Simulation summary

HSE run on Ca3TeC3 (P-6m2) finished: median energy of the optical transitions = 5.758 eV
PBE0-1/3 run on Sn4Hg2S3Te3 (Pm) finished: median energy of the optical transitions = 3.760 eV
HSE run on Ag3AsS4 (Pmn21) finished: median energy of the optical transitions = 5.724 eV
GW (G₀W₀@PBE) run on ordered ZnS0.25Se0.75 (Cm) finished: median energy of the optical transitions = 6.754 eV
r²SCAN run on SnMg4Se3Te2 (Cm) finished: median energy of the optical transitions = 4.260 eV
r²SCAN run on Zn4S3Te (Cm) finished: median energy of the optical transitions = 6.080 eV
GGA-PBEsol run on SnGa4Mg2GeN8 (Amm2) finished: median energy of the optical transitions = 6.415 eV, energy of mixing from MgGa2SnN4 and MgGa2GeN4 in the Pmm2 structure = 4.931 meV/atom
HSE run on Ba3SiO5 (P-43m) finished: median energy of the optical transitions = 11.67 eV